Formula  Space group  Case  Method  Remark  Result  experiment
Al1 La2 O6 Y1  No. 187  -  DFT-PBE  doubtful  hole effective mass (harmonic mean over directions) 2.426 mₑ  -
YGa2Al3N6  P3m1  -  DFT-r2SCAN  -  hole effective mass (harmonic mean over directions) 0.858 mₑ  -
S8 Sn3 Zr1  No. 12  -0.5% uniaxial strain parallel to [010]  optB88-vdW  -  E_strain 0.209 meV per atom; stress along the uniaxial loading direction (positive for tension) -0.580 GPa  -
Bi1 In1 Se3  -  ultrathin sheet  DFT-r2SCAN  doubtful  CBM depth below vacuum 4.9 eV  -
hexagonal InN  -  -  DFT-PBEsol  -  lattice parameter a 3.531 angstrom; cell parameter along the c axis 5.704 angstrom; ρ_calc 6.947 g/cm³; ⟨dNN⟩ 2.152 angstrom; shortest center-to-vertex distance in the In coordination polyhedron 2.152 angstrom; maximum first-shell bond length around indium 2.161 angstrom  a = 3.53, c = 5.69 Å, density 6810 kg/m³ (wurtzite, 300 K)
In1 O6 Pb2 Ta1  No. 123  -  HSE06@PBE  -  theoretical energy gap 3.0 eV  -
ordered GaP0.5Sb0.5  No. 156  -1% equibiaxial strain in (0001)  SevenNet-0 (machine-learned potential)  -  V/N 25 Å^3/atom  -
trigonal K3NaSe2O8  -  +1.5% uniaxial strain parallel to [1-100]  MACE-MPA-0 (machine-learned potential)  -  E_strain 0.484 meV per atom; stress along the uniaxial loading direction (positive for tension) 0.603 GPa  -
Cs4PbCTe  R3m  -  PET-OMat-S+D3(BJ) (machine-learned potential)  -  formation enthalpy 0.1 eV per atom  -
Ge2Si  C2/m  -0.5% biaxial strain in the (001) plane  SCAN  -  E_strain 0.631 meV per atom; average in-plane stress (σxx + σyy)/2 (tensile > 0) -0.884 GPa  -
O6 Sn2 Ti1 Zr1  No. 38  +1.5% biaxial strain in (001), no Poisson relaxation  DFT-PBE  -  E_strain 5.194 meV per atom; average in-plane stress (σxx + σyy)/2 (tensile > 0) 4.148 GPa  -
Se3 W1  No. 129  -  DFT-PBEsol  -  V/N 33 Å^3/atom  -
Al1 Ga4 In3 P8  No. 6  -  DFT-PBE  -  me* 0.09 mₑ  -
Ba4HfZrTi2O12  Amm2  -2% biaxial strain in the (100) plane  DFT-PBE  doubtful  hole effective mass (harmonic mean over directions) 1.299 mₑ  -
S4 Sn1 Ti1  No. 74  -4.5% equibiaxial strain in (001)  DFT-PBE  -  lattice parameter a 6.666 angstrom; cell length b 7.101 angstrom; cell parameter along the c axis 10.79 angstrom; ρ_calc 3.834 g/cm³; ⟨dNN⟩ 2.465 angstrom; shortest center-to-vertex distance in the Sn coordination polyhedron 2.527 angstrom  -
Al2 Ni1 Rh1  No. 123  -1.2% equibiaxial strain in (001)  DFT-PBEsol  -  DOS within ~0.2 eV of EF 0.389 states/eV per atom; average vF 5.079 10⁵ m/s; E_strain 2.022 meV per atom; average in-plane stress (σxx + σyy)/2 (tensile > 0) -2.367 GPa  -